Computed values

According to r2SCAN, cleavage through a sheet of interstitial H in the (111) plane of cubic C in Fd-3m (36.48 H atoms/nm² (2 per primitive in-plane cell), charge-neutral supercell, cleaved between atomic layers 1.54 Å apart) (remark: not checked against measurements; the guests by themselves already part the crystal) has a change in relaxed work of separation per H atom (bulk-to-surface segregation energy, negative if embrittling) of -1.69 eV, a change in relaxed work of separation ΔW_sep/W_sep,0 relative to the pure crystal of -99.7 % and a relaxed W_sep (total for the two surfaces) of 0.031 J m-2.